First-principles data

monoclinic ZrO<sub>2</sub> (P2<sub>1</sub>/c), Ru-for-Zr substitution, 25% Ru by DFT-PBEsol -> net μ<sub>spin</sub> per cell 2 μ_B, largest local magnetic moment (spin contribution) 1.170 μ_B
Ca<sub>2</sub>Pt<sub>2</sub>In<sub>3</sub>Sn (Cm), Zr-for-Ca substitution (next to 8 In, 3 Pt and 2 Sn), 1 in 8 by DFT-HSE06 -> electronic density of states near the Fermi level (within about 0.4 eV) 0.304 states/eV per atom
Ta4WC2N3 (P3m1), neutral N vacancy (site 3 of 3), 40-atom cell, from the pure elements by DFT-PBEsol -> formation enthalpy 4.52 eV
ZrCu<sub>4</sub>Al (F-43m), Si-for-Al substitution, 1 in 4 by DFT-PBEsol -> substitution energy 0.86 eV
La<sub>2</sub>Pd<sub>2</sub>PAsO<sub>2</sub> (P4mm), neutral vacant La site (site 1 of 2), 32-atom cell by PBEsol+DMFT -> max. long-lived d moment (PM state) 0.021 μ_B, largest instantaneous d-shell magnetic moment 0.822 μ_B
Zr<sub>4</sub>ZnInC<sub>2</sub> (Amm2) by DFT-PBEsol -> calculated E<sub>g</sub> 0.00 eV
V<sub>4</sub>Au<sub>2</sub>CN (10-10) (P-3m1), 5.0 Å film by DFT-PBEsol -> total magnetic moment per atom 0.30 μ_B/atom
NbSn<sub>2</sub>S<sub>6</sub> (C2/m), sheet, 2 layers by r²SCAN+rVV10 -> electronic density of states near the Fermi level (within about 0.2 eV) 0.215 states/eV per atom
La<sub>2</sub>S<sub>3</sub> (010) (C2/m), 18.9 Å film by r²SCAN+SOC (remark: doubtful: it includes the strain energy of another functional's geometry) -> γ<sub>surf</sub> 0.44 J m-2
NiAg<sub>2</sub>Al<sub>4</sub> (100) (I4mm), 7.1 Å film by v2-sregTM -> calculated E<sub>g</sub> 0.00 eV
Hf<sub>2</sub>MnCo<sub>3</sub> (R-3m) by HISS -> calculated E<sub>g</sub> 0.00 eV
CaMg3C4O12 (R32), P substituting for O (site 2 of 3), 1 in 24 by PBEsol+D3(BJ) (remark: doubtful: it includes the strain energy of another functional's geometry) -> substitution energy 7.23 eV
Ga2PAs (P21/m), (010) surface, 13.7 Å film by DFT-r2SCAN -> valence band maximum below the vacuum level 5.07 eV
Al<sub>7</sub>P<sub>5</sub>As<sub>2</sub> (Cm), neutral P-on-Al antisite (site 2 of 7), 42-atom cell, from the pure elements by SevenNet-0+D3(BJ) (machine-learned potential) -> formation enthalpy 1.42 eV
Cs2RuO2Cl4 (I4/mmm), (100) surface, 10.9 Å film by HISS+SOC -> electron affinity 4.66 eV
Pd<sub>2</sub>PtGe<sub>2</sub> (010) (Cmc2<sub>1</sub>), 13.6 Å film by vdW-DF-cx (remark: doubtful: it includes the strain energy of another functional's geometry) -> γ<sub>surf</sub> 1.34 J m-2
Sc<sub>3</sub>MnCu<sub>2</sub>Pb<sub>3</sub> (Amm2) by DFT-r2SCAN (remark: doubtful: it includes the strain energy of another functional's geometry) -> mixing energy relative to ScCuPb and ScMnPb in the P-62m structure -17.78 meV atom⁻¹
Cu4Al7NiO16 (P2/m), far pair by DFT-PBEsol (remark: doubtful: the cells may differ in a second way, such as a distortion that only some of them made, so their differences needn't come from the stated change) -> defect–defect interaction energy (negative if attractive) 0.073 eV
Cr<sub>2</sub>Mn<sub>3</sub>Al (P4/mmm) by DFT-PBEsol -> lowest zone-centre optic mode frequency (negative when imaginary) 96.16 cm⁻¹
Y<sub>6</sub>RhZn<sub>5</sub> (Cmmm) by DFT-r2SCAN -> average volume per atom 22.1 Å³/atom
Ge2Pd2U (I4/mmm), (100) surface, 6.1 Å thick film by DFT-PBEsol (remark: not the ground state) -> electronic density of states near the Fermi level (within about 0.2 eV) 1.873 states/eV per atom, spin polarisation near the Fermi level 69.00 %
TaMn2B4 (Immm), (010) surface, 7.8 Å film by DFT-r2SCAN -> total magnetic moment per atom 0.65 μ_B/atom
NbSn<sub>4</sub>S<sub>6</sub>Se<sub>4</sub> (P3m1), Bi-for-Se substitution (site 3 of 4), 1 in 12 by rev-vdW-DF2 (remark: doubtful: it includes the strain energy of another functional's geometry) -> substitution energy 0.45 eV
Cu2ZnSnS4 (I-4), Cd substituting for Sn, 1 in 4 by rev-vdW-DF2 (remark: doubtful: it includes the strain energy of another functional's geometry) -> substitution energy 0.10 eV
Ni<sub>4</sub>Cu (C2/m) by DFT-PBEsol (remark: doubtful: it relaxed to a cell whose proportions differ from the given one's by over 8%) -> total magnetic moment per atom 0.42 μ_B/atom
WAl<sub>3</sub> (C2/m) by HSE03 -> electronic density of states near the Fermi level (within about 0.4 eV) 0.121 states/eV per atom
Mg<sub>5</sub>Pt<sub>6</sub>Al (Immm), neutral Pt-on-Mg antisite (site 2 of 3), 24-atom cell, from the pure elements by DFT-PBEsol -> formation enthalpy 1.34 eV
Zr<sub>2</sub>Ti<sub>3</sub>VC<sub>6</sub> (P4/mmm), Ta-for-Zr substitution, 1 in 8 by DFT-PBEsol -> substitution energy -0.49 eV
Ba<sub>2</sub>LuBiO<sub>6</sub> (C2/m), neutral vacant O site (5-fold site), 30-atom cell by DFT-HSE06 (remark: doubtful: the cell, or its vacuum, may be too small for this result) -> calculated largest spacing between adjacent energy levels near the Fermi level 2.427 eV, calculated energy gap between occupied and unoccupied states 2.427 eV
LaAlWO<sub>6</sub> (11-20) (P312), 7.6 Å film by DFT-HSE06 -> average nearest-neighbour interatomic distance 1.871 Å, height difference between the highest and lowest nuclei in the film 6.961 Å, minimum nearest-neighbour distance 1.764 Å
Ge<sub>3</sub>S<sub>2</sub>I<sub>2</sub> (C2/m), sheet, 1 layer by HISS+SOC -> average electron effective mass 0.17 m₀
Ti<sub>2</sub>Cr<sub>2</sub>C<sub>3</sub> (R-3m) by DFT-r2SCAN (remark: doubtful: the cell is unstable against strain in DFT) -> elastic stiffness coefficient c<sub>11</sub> 389.2 GPa, elastic stiffness coefficient c<sub>12</sub> 170.5 GPa, elastic stiffness coefficient c<sub>13</sub> 122.2 GPa, elastic stiffness coefficient c<sub>33</sub> 352.8 GPa, elastic stiffness coefficient c<sub>44</sub> -122.8 GPa